Calculated properties

C-type lutetium pyrosilicate, As_Si center | r²SCAN with HSE06 band edges | no-phonon line energy for hole trapping by the defect in charge state -1: 3.45 eV | dFC (hole capture, initial charge state -1): 1.45 eV | average phonon energy for hole capture in charge state -1: 58 meV | lower bound on the HR factor for hole capture at charge -1: 25.1 | ΔEb (classical, nonradiative hole capture, q = -1): 0.69 eV | PL peak position for radiative hole capture by the -1 charge state: 2.00 eV
In0.111Bi1.889Se3 [R-3m], statistically disordered mixed crystal | HSE | calculated Eg bowing factor: -1.31 eV
tetragonal ordered Mg0.5Zn0.5Se [P-4m2], Al_Zn center | r²SCAN+rVV10 with HSE06 band edges (remark: further charges may be stable) | (+1/0) CTL above the VBM: 2.90 eV | (+1/0) CTL below the CBM: 0.04 eV
triclinic C12H12CdI2N6 [P-1], (001) face, H termination above CN, from the bulk band edges | HSE | ionization energy: 5.73 eV
Ba3NiSb2O9 [P63/mmc], (10-11) surface, ending in half a plane of Ni over Ba2O5, from the bulk band edges | r²SCAN+U | EA: 1.93 eV
K2S3 [Cmc21], (010) surface, ending in K over K and 2 S | r²SCAN+rVV10 | E − E_VBM of occupied surface states: 0.28 eV | direction-averaged surface stress (tensile positive): 0.1 N/m
triclinic CuZn3InS5 [P1], H_i center, at the chemical potential limit most favorable to the defect | r²SCAN with HSE06 band edges | formation energy in the +1 charge state with the Fermi level at the valence band maximum: 0.41 eV | formation energy in the -1 charge state with the Fermi level at the valence band maximum: 3.52 eV
Cu2InGaO4 [P-3m1], (01-11) surface, ending in half a plane of Ga over O | r²SCAN | outward relaxation of surface Ga atoms relative to the slab center: -0.95 Å